Calculated properties

[DFT (PBEsol)] perovskite CaTiO3 with 2 La for Ca and 1 Ca vacancy in 8 formula units, lowest arrangement found, stress-free, space group Pmm2, pseudocubic axes a ≤ b ≤ c (remark: not checked against measurements; the perovskite cell's tilts and polarity may come from its cation order; includes local shifts around the defects): mean polar off-centring of titanium along the a axis = 0.000 Å, average b-axis polar displacement of titanium atoms = 0.000 Å, c component of the average Ti polar displacement = 0.147 Å
[DFT (PBEsol)] perovskite (CaTiO3)_8 containing 6 Ca-site La and 6 Ti-site Al, one quasi-random cell, stress-free, space group Amm2, pseudocubic axes a ≤ b ≤ c (remark: not checked against measurements; includes local shifts around the defects): mean polar off-centring of titanium along the a axis = 0.000 Å, average b-axis polar displacement of titanium atoms = 0.056 Å, c component of the average Ti polar displacement = 0.056 Å, formal-charge ionic polarization = 0.4 μC cm⁻²
[DFT-LDA] anatase TiO2 with 1 Y for Ti and 1 F for O in 16 formula units, lowest arrangement found, stress-free, space group Pm, the ideal anatase cell's axes a ≤ b (remark: not checked against measurements; its symmetry isn't settled; includes local shifts around the defects): mean polar off-centring of titanium along the a axis = 0.000 Å, average b-axis polar displacement of titanium atoms = 0.004 Å, c component of the average Ti polar displacement = 0.023 Å
[DFT-LDA] rutile TiO2 with 2 La_Ti and 2 Li_i per 8-f.u. cell, lowest arrangement found, stress-free, space group Ima2, the ideal rutile cell's axes a ≤ b (remark: not checked against measurements; undoped rutile TiO2 comes out much too soft; includes local shifts around the defects): mean polar off-centring of titanium along the a axis = 0.000 Å, average b-axis polar displacement of titanium atoms = 0.000 Å, c component of the average Ti polar displacement = 0.254 Å